DFT-HSE06 run on LiMgAlH6 in P321 finished: V/N = 8.8 A^3/atom
DFT-r2SCAN run on YNi4Ge2 in P42/mnm finished: mean linear thermal expansion coefficient at 300 K within the full quasi-harmonic approximation (r2SCAN) = 12.5 10⁻⁶/K, absolute ratio of negative- to positive-Grüneisen mode contributions to thermal expansion at 300 K, calculated with r²SCAN = 0.00 %
r²SCAN+rVV10 run on Ta8Zn in I4/mmm, (110) surface finished: surface energy per unit area = 2.70 J m-2
DFT-r2SCAN run on tetragonal K₂ZnSiTe₄ in I4̄2m, (100) slab finished: surface energy per unit area = 0.22 J m-2
DFT-r2SCAN run on trigonal Mg₃Au₂Zn in P3̄m1, (101̄0) slab finished: surface energy per unit area = 0.96 J m-2
G₀W₀@r²SCAN (with r²SCAN's spin-orbit coupling added) run on monoclinic Y₄Bi₈Ta₃NbO₂₈ in P2/m finished: calculated lowest direct G₀W₀ quasiparticle gap including SOC = 2.58 eV, calculated G0W0+SOC direct–fundamental gap difference = 0.00 eV
the free ion's multiplets run on TbSeBr in Pmmn finished: free-ion μ_eff of the f ion at 300 K = 9.7 μB
r²SCAN+rVV10 run on monoclinic CoGa₁₅Si₈Te₈ in C2 finished: ΔEf = -0.14 eV atom⁻¹